Computed values

## cubic MgCu4Sn in F-43m, #216, +0.75% uniaxial strain along [110]
PET-OMAD-S (machine-learned potential) results
E_strain: 0.344 meV atom⁻¹
σ_uniaxial (tensile > 0): 1.027 GPa

## monoclinic Mn4ZnO8 in C2/m, #12, +2.4% biaxial strain in the (001) plane, other dimensions held
PBE results
remark: doubtful
E_strain: 11.69 meV atom⁻¹

## monoclinic NbMo2CrN4 in P2/m, #10, +3% biaxial strain in the (100) plane
MACE-MPA-0 (machine-learned potential) results
E_strain: 34.38 meV atom⁻¹
⟨σ_∥⟩ (tension positive): 17.87 GPa

## tetragonal Hg4ZnTe5 in I-4m2, #119, +0.75% biaxial strain in the (110) plane
PBE results
E_strain: 0.406 meV atom⁻¹
⟨σ_∥⟩ (tension positive): 0.262 GPa

## RhHgPb4 in I422, +0.75% uniaxial strain along [100]
PET-OMAD-S (machine-learned potential) results
E_strain: 0.206 meV atom⁻¹
σ_uniaxial (tensile > 0): 0.356 GPa

## orthorhombic GeSi2O6 in C222, #21, +1.6% biaxial strain in the (010) plane
rigid-ion Morse (force field) results
E_strain: 4.279 meV atom⁻¹
⟨σ_∥⟩ (tension positive): 2.875 GPa

## cubic CaTiO3, +1% biaxial strain in the (001) plane
r2SCAN results
E_strain: 2.886 meV atom⁻¹
⟨σ_∥⟩ (tension positive): 3.964 GPa

## LaPt2GeSi in Pmm2, +1.5% biaxial strain in the (100) plane
PET-OMat-S (machine-learned potential) results
E_strain: 4.825 meV atom⁻¹
⟨σ_∥⟩ (tension positive): 2.663 GPa

## orthorhombic Sb2Se3 in Pnma, -0.75% biaxial strain in the (100) plane
r2SCAN+D3(BJ) results
E_strain: 0.768 meV atom⁻¹
⟨σ_∥⟩ (tension positive): -0.566 GPa

## CdZnS2 in P3m1, -2.4% biaxial strain in the (0001) plane
PET-OMat-S+D3(BJ) (machine-learned potential) results
E_strain: 9.192 meV atom⁻¹
⟨σ_∥⟩ (tension positive): -2.841 GPa

## Sn3SiO8 in R-3, +2.4% biaxial strain in the (0001) plane
MACE-MPA-0 (machine-learned potential) results
E_strain: 18.08 meV atom⁻¹
⟨σ_∥⟩ (tension positive): 11.03 GPa

## tetragonal Si3Sn in P-4m2, #115, +1.6% biaxial strain in the (001) plane, other dimensions held
PBE results
E_strain: 5.789 meV atom⁻¹
⟨σ_∥⟩ (tension positive): 2.435 GPa

## monoclinic Sn2Si3C4Ge in Cm, #8, +3% biaxial strain in the (001) plane, other dimensions held
PBEsol results
E_strain: 21.65 meV atom⁻¹
⟨σ_∥⟩ (tension positive): 7.924 GPa

## TiWCN in P3m1, -1% uniaxial strain along [0001]
PET-OMat-S (machine-learned potential) results
E_strain: 2.337 meV atom⁻¹
σ_uniaxial (tensile > 0): -7.274 GPa

## rhombohedral In3GaAs2Sb2 in R3m, #160, -1% uniaxial strain along [11-20]
vdW-DF-cx results
E_strain: 0.526 meV atom⁻¹
σ_uniaxial (tensile > 0): -0.607 GPa

## tetragonal Sr3HfTiO7 in I4mm, #107, +1.2% uniaxial strain along [100]
PET-OMAD-S (machine-learned potential) results
E_strain: 1.532 meV atom⁻¹
σ_uniaxial (tensile > 0): 2.959 GPa

## LiAuS in Fddd, +3% biaxial strain in the (100) plane
PBE results
E_strain: 5.459 meV atom⁻¹
⟨σ_∥⟩ (tension positive): 1.565 GPa

## tetragonal InAlP2 in P-4m2, #115, -0.5% biaxial strain in the (001) plane
CHGNet 0.3.0+D3(BJ) (machine-learned potential) results
E_strain: 0.110 meV atom⁻¹
⟨σ_∥⟩ (tension positive): -0.155 GPa

## demicheleite-(I) (BiSI) in Pnma, #62, -1.5% uniaxial strain along [010]
PET-OMAD-S+D3(BJ) (machine-learned potential) results
E_strain: 0.791 meV atom⁻¹
σ_uniaxial (tensile > 0): -0.619 GPa

## monoclinic MnSnN2 in C2/m, #12, +2.4% biaxial strain in the (010) plane
MACE-MPA-0 (machine-learned potential) results
E_strain: 7.410 meV atom⁻¹
⟨σ_∥⟩ (tension positive): 4.146 GPa

## Cs2AgSbCl6 double perovskite, +3.6% shear strain between [110] and [001]
PBEsol results
E_strain: 1.067 meV atom⁻¹
tangential stress: 0.320 GPa

## monoclinic FePtPdNi in P2/m, #10, +4.5% uniaxial strain along [100]
EAM (force field) results
E_strain: 11.44 meV atom⁻¹
σ_uniaxial (tensile > 0): 6.619 GPa

## Sc3InN4 in C2/m, -1.5% biaxial strain in the (001) plane
SevenNet-0 (machine-learned potential) results
E_strain: 6.048 meV atom⁻¹
⟨σ_∥⟩ (tension positive): -5.574 GPa

## Sn2GeSi3N8 in Pm, -1% biaxial strain in the (001) plane
PBEsol results
E_strain: 2.552 meV atom⁻¹
⟨σ_∥⟩ (tension positive): -3.128 GPa